DFT results

Formula & Symmetry & Case & Theory & Remark & Valence band maximum below the vacuum level [eV] \\
\hline
MgCrO$_4$ & #141 & (110) facet, film thickness 7.0 Å & DFT-PBEsol & doubtful & 7.60 \\
ordered Mg$_{0.5}$Zn$_{0.5}$O & #160 & (11-20) facet, film thickness 8.2 Å & DFT-r2SCAN & - & 5.78 \\
GaAl$_2$Sb$_3$ & #156 & (11-20) facet, film thickness 6.5 Å & SCAN & - & 5.00 \\
GaCl$_2$ & #52 & (001) facet, film thickness 9.5 Å & HSE06@PBE & - & 7.62 \\